amorphous ternary oxide containing indium and gallium in a mole ratio of 1 to 1, O atom (neighbours Ga at 1.85 Å (which has 5 O), In at 2.01 Å (5 O), In at 2.25 Å (6 O)), defect-free, quenched sample 1, 1 eV broadening, energy scale calibrated to ZnO's measured peak; r2SCAN with half a core hole (remark: not checked against measurements; a learned potential made the glass); peak cross-section of the O K-edge absorption (1st of 4 peaks) 1.14 Mb; peak cross-section of the O K-edge absorption (2nd of 4 peaks) 0.83 Mb; peak cross-section of the O K-edge absorption (3rd of 4 peaks) 0.74 Mb; peak cross-section of the O K-edge absorption (4th of 4 peaks) 0.43 Mb
a-In–Ga–Zn–O with cation ratio In:Ga:Zn = 4:2:3, O atom (of a hydroxyl; neighbours Zn at 2.02 Å (which has 4 O), In at 2.29 Å (6 O), Zn at 2.32 Å (5 O); H at 0.970 Å; 0.97 Å from the defect) at interstitial H (charge +1; as a hydroxyl; nearest metals Zn at 2.3 Å, Zn at 2.6 Å, Zn at 2.7 Å, In at 2.8 Å and In at 2.8 Å), 1 eV broadening, energy scale calibrated to ZnO's measured peak; r2SCAN with a full core hole (remark: not checked against measurements; a learned potential made the glass); peak cross-section of the O K-edge absorption (1st of 3 peaks) 1.37 Mb; peak cross-section of the O K-edge absorption (2nd of 3 peaks) 0.74 Mb; peak cross-section of the O K-edge absorption (3rd of 3 peaks) 0.48 Mb
amorphous Ga2O3, O atom (neighbours Ga at 1.82 Å (which has 5 O), Ga at 1.84 Å (4 O), Ga at 1.89 Å (4 O); 3.07 Å from the defect) at an O vacancy (charge +2; the missing O was bonded to 3 Ga; nearest metals Ga at 2.2 Å, Ga at 2.4 Å, Ga at 2.7 Å, Ga at 3.4 Å and Ga at 3.5 Å), 1 eV broadening, energy scale calibrated to ZnO's measured peak; r2SCAN with half a core hole (remark: not checked against measurements; a learned potential made the glass); peak cross-section of the O K-edge absorption (1st of 3 peaks) 0.96 Mb; peak cross-section of the O K-edge absorption (2nd of 3 peaks) 1.13 Mb; peak cross-section of the O K-edge absorption (3rd of 3 peaks) 1.24 Mb
a-In–Ga–Zn–O with cation ratio In:Ga:Zn = 5:1:3, O atom (neighbours Ga at 1.95 Å (which has 4 O), In at 2.10 Å (6 O), In at 2.12 Å (6 O); 3.27 Å from the defect) at an O vacancy (charge 0; the missing O was bonded to 1 Ga and 2 Zn; nearest metals Ga at 1.6 Å, Zn at 1.7 Å, Zn at 1.7 Å, Zn at 3.0 Å and Zn at 3.2 Å), 1 eV broadening, energy scale calibrated to ZnO's measured peak; r2SCAN with a full core hole (remark: not checked against measurements; a learned potential made the glass); peak cross-section of the O K-edge absorption (1st of 3 peaks) 0.98 Mb; peak cross-section of the O K-edge absorption (2nd of 3 peaks) 0.91 Mb; peak cross-section of the O K-edge absorption (3rd of 3 peaks) 0.48 Mb
amorphous In-Ga-Zn oxide (In:Ga:Zn = 10:1:1), mean spectrum of 8 random O atoms, defect-free, quenched sample 2, 1 eV broadening, energy scale calibrated to ZnO's measured peak; LAK with a full core hole on r2SCAN geometries (remark: not checked against measurements; a learned potential made the glass); peak cross-section of the O K-edge absorption (1st of 2 peaks) 0.94 Mb; peak cross-section of the O K-edge absorption (2nd of 2 peaks) 0.71 Mb
amorphous InGaZnO4 generated with a cooling rate of 270 K/ps, O atom (neighbours Zn at 1.91 Å (which has 4 O), Zn at 1.92 Å (5 O), In at 2.03 Å (5 O)), defect-free, quenched sample 3, 1 eV broadening, energy scale calibrated to ZnO's measured peak; r2SCAN with a full core hole (remark: not checked against measurements; a learned potential made the glass); peak cross-section of the O K-edge absorption (1st of 4 peaks) 0.88 Mb; peak cross-section of the O K-edge absorption (2nd of 4 peaks) 0.79 Mb; peak cross-section of the O K-edge absorption (3rd of 4 peaks) 0.59 Mb; peak cross-section of the O K-edge absorption (4th of 4 peaks) 0.55 Mb
a-In–Ga–Zn–O with cation ratio In:Ga:Zn = 3:1:2, O atom (neighbours Zn at 1.92 Å (which has 4 O), Zn at 1.97 Å (4 O), Zn at 2.06 Å (5 O), In at 2.14 Å (5 O)), defect-free, quenched sample 3, 1 eV broadening, energy scale calibrated to ZnO's measured peak; LAK with a full core hole on r2SCAN geometries (remark: not checked against measurements; a learned potential made the glass); peak cross-section of the O K-edge absorption (1st of 2 peaks) 0.98 Mb; peak cross-section of the O K-edge absorption (2nd of 2 peaks) 0.55 Mb
a-In–Ga–Zn–O with cation ratio In:Ga:Zn = 1:1:4, O atom (neighbours Zn at 2.01 Å (which has 4 O), Zn at 2.02 Å (4 O), Zn at 2.05 Å (4 O), Zn at 2.07 Å (4 O); 1.93 Å from the defect) at an O vacancy (charge +2; the missing O was bonded to 4 Zn; nearest metals Zn at 2.0 Å, Zn at 2.1 Å, Zn at 2.2 Å, Zn at 2.8 Å and Zn at 3.3 Å), 1 eV broadening, energy scale calibrated to ZnO's measured peak; r2SCAN with a full core hole (remark: not checked against measurements; a learned potential made the glass); peak cross-section of the O K-edge absorption (1st of 3 peaks) 1.24 Mb; peak cross-section of the O K-edge absorption (2nd of 3 peaks) 0.59 Mb; peak cross-section of the O K-edge absorption (3rd of 3 peaks) 0.57 Mb
amorphous In-Ga-Zn oxide (In:Ga:Zn = 1:3:2), O atom (neighbours Ga at 1.85 Å (which has 4 O), Ga at 1.87 Å (4 O), Zn at 2.14 Å (3 O), Zn at 2.31 Å (4 O); 2.53 Å from the defect) at an O vacancy (charge 0; the missing O was bonded to 1 Ga and 3 Zn; nearest metals Zn at 1.4 Å, Ga at 1.6 Å, Zn at 2.0 Å, Zn at 2.0 Å and Ga at 3.1 Å), 1 eV broadening, energy scale calibrated to ZnO's measured peak; r2SCAN with half a core hole (remark: not checked against measurements; a learned potential made the glass); peak cross-section of the O K-edge absorption (1st of 2 peaks) 1.52 Mb; peak cross-section of the O K-edge absorption (2nd of 2 peaks) 0.49 Mb
a-In–Ga–Zn–O with cation ratio In:Ga:Zn = 1:3:6, O atom (neighbours Ga at 1.84 Å (which has 4 O), Zn at 2.11 Å (4 O), Zn at 2.17 Å (4 O), In at 2.19 Å (5 O)), defect-free, quenched sample 1, 1 eV broadening, energy scale calibrated to ZnO's measured peak; r2SCAN with half a core hole (remark: not checked against measurements; a learned potential made the glass); peak cross-section of the O K-edge absorption (1st of 2 peaks) 1.05 Mb; peak cross-section of the O K-edge absorption (2nd of 2 peaks) 1.07 Mb
a-In–Ga–Zn–O with cation ratio In:Ga:Zn = 2:1:2, O atom (neighbours Zn at 1.97 Å (which has 4 O), In at 2.13 Å (6 O), Zn at 2.13 Å (4 O), In at 2.15 Å (5 O); 2.89 Å from the defect) at an O vacancy (charge +2; the missing O was bonded to 2 Ga and 1 Zn; nearest metals Zn at 2.1 Å, Ga at 2.3 Å, Ga at 2.8 Å, Zn at 3.1 Å and In at 3.1 Å), 1 eV broadening, energy scale calibrated to ZnO's measured peak; r2SCAN with a full core hole (remark: not checked against measurements; a learned potential made the glass); peak cross-section of the O K-edge absorption (1st of 2 peaks) 1.00 Mb; peak cross-section of the O K-edge absorption (2nd of 2 peaks) 0.84 Mb
a-In–Ga–Zn–O with cation ratio In:Ga:Zn = 4:1:1, O atom (neighbours In at 2.05 Å (which has 5 O), In at 2.08 Å (6 O), In at 2.11 Å (6 O)), defect-free, quenched sample 3, 1 eV broadening, energy scale calibrated to ZnO's measured peak; r2SCAN with a full core hole (remark: not checked against measurements; a learned potential made the glass); peak cross-section of the O K-edge absorption (1st of 2 peaks) 0.93 Mb; peak cross-section of the O K-edge absorption (2nd of 2 peaks) 0.77 Mb
a-In–Ga–Zn–O with cation ratio In:Ga:Zn = 1:2:1, O atom (neighbours Ga at 1.84 Å (which has 5 O), Ga at 1.87 Å (5 O), In at 2.08 Å (5 O)), defect-free, quenched sample 3, 1 eV broadening, energy scale calibrated to ZnO's measured peak; r2SCAN with half a core hole (remark: not checked against measurements; a learned potential made the glass); peak cross-section of the O K-edge absorption (1st of 4 peaks) 0.98 Mb; peak cross-section of the O K-edge absorption (2nd of 4 peaks) 0.82 Mb; peak cross-section of the O K-edge absorption (3rd of 4 peaks) 1.04 Mb; peak cross-section of the O K-edge absorption (4th of 4 peaks) 0.80 Mb
amorphous ternary oxide containing indium and gallium in a mole ratio of 3 to 1, O atom (neighbours Ga at 1.86 Å (which has 4 O), In at 2.09 Å (6 O), In at 2.15 Å (6 O); 3.41 Å from the defect) at an O vacancy (charge +2; the missing O was bonded to 3 In and 1 Ga; nearest metals In at 2.4 Å, In at 2.4 Å, In at 2.7 Å, Ga at 3.0 Å and Ga at 3.5 Å), 1 eV broadening, energy scale calibrated to ZnO's measured peak; r2SCAN with a full core hole (remark: not checked against measurements; a learned potential made the glass; includes a lasting rearrangement of the glass); peak cross-section of the O K-edge absorption (1st of 2 peaks) 1.01 Mb; peak cross-section of the O K-edge absorption (2nd of 2 peaks) 0.88 Mb
amorphous ternary oxide containing indium and zinc in a mole ratio of 1 to 3, O atom (neighbours Zn at 1.97 Å (which has 4 O), Zn at 2.00 Å (4 O), Zn at 2.05 Å (4 O), Zn at 2.16 Å (4 O); 1.97 Å from the defect) at an O vacancy (charge +2; the missing O was bonded to 2 In and 2 Zn; nearest metals Zn at 1.8 Å, Zn at 2.4 Å, In at 2.6 Å, Zn at 2.6 Å and In at 2.7 Å), 1 eV broadening, energy scale calibrated to ZnO's measured peak; LAK with a full core hole on r2SCAN geometries (remark: not checked against measurements; a learned potential made the glass); peak cross-section of the O K-edge absorption (1st of 4 peaks) 1.02 Mb; peak cross-section of the O K-edge absorption (2nd of 4 peaks) 0.79 Mb; peak cross-section of the O K-edge absorption (3rd of 4 peaks) 0.50 Mb; peak cross-section of the O K-edge absorption (4th of 4 peaks) 0.46 Mb
a-In–Ga–Zn–O with cation ratio In:Ga:Zn = 2:1:1, O atom (neighbours Ga at 1.89 Å (which has 4 O), In at 2.11 Å (6 O), Zn at 2.14 Å (4 O), In at 2.25 Å (6 O); 3.95 Å from the defect) at an O vacancy (charge +2; the missing O was bonded to 2 In, 1 Ga and 1 Zn; nearest metals Zn at 2.2 Å, Ga at 2.4 Å, In at 2.4 Å, In at 2.6 Å and Zn at 3.5 Å), 1 eV broadening, energy scale calibrated to ZnO's measured peak; r2SCAN with half a core hole (remark: not checked against measurements; a learned potential made the glass); peak cross-section of the O K-edge absorption (1st of 4 peaks) 0.92 Mb; peak cross-section of the O K-edge absorption (2nd of 4 peaks) 1.14 Mb; peak cross-section of the O K-edge absorption (3rd of 4 peaks) 1.04 Mb; peak cross-section of the O K-edge absorption (4th of 4 peaks) 0.67 Mb
a-In–Ga–Zn–O with cation ratio In:Ga:Zn = 5:1:6, O atom (neighbours Zn at 1.96 Å (which has 4 O), Zn at 2.02 Å (4 O), In at 2.09 Å (4 O), Zn at 2.10 Å (4 O); 2.3 Å from the defect) at an O vacancy (charge 0; the missing O was bonded to 2 In and 2 Zn; nearest metals Zn at 2.1 Å, In at 2.3 Å, Zn at 2.3 Å, In at 2.5 Å and Zn at 2.9 Å), 1 eV broadening, energy scale calibrated to ZnO's measured peak; r2SCAN with half a core hole (remark: not checked against measurements; a learned potential made the glass; it may ionize in a larger cell); peak cross-section of the O K-edge absorption (1st of 3 peaks) 0.97 Mb; peak cross-section of the O K-edge absorption (2nd of 3 peaks) 0.99 Mb; peak cross-section of the O K-edge absorption (3rd of 3 peaks) 0.71 Mb
a-In–Ga–Zn–O with cation ratio In:Ga:Zn = 3:1:1, O atom (neighbours Zn at 1.89 Å (which has 3 O), Zn at 1.97 Å (4 O), Zn at 2.04 Å (4 O), Zn at 2.12 Å (4 O); 3.14 Å from the defect) at an O vacancy (charge +2; the missing O was bonded to 1 In and 3 Zn; nearest metals Zn at 2.2 Å, Zn at 2.6 Å, In at 2.7 Å, Zn at 2.7 Å and Zn at 3.3 Å), 1 eV broadening, energy scale calibrated to ZnO's measured peak; r2SCAN with half a core hole (remark: not checked against measurements; a learned potential made the glass); peak cross-section of the O K-edge absorption (the only peak) 1.46 Mb
a-In–Ga–Zn–O with cation ratio In:Ga:Zn = 1:1:2, mean spectrum of 8 random O atoms, defect-free, quenched sample 1, 1 eV broadening, energy scale calibrated to ZnO's measured peak; LAK with a full core hole on r2SCAN geometries (remark: not checked against measurements; a learned potential made the glass); peak cross-section of the O K-edge absorption (the only peak) 0.90 Mb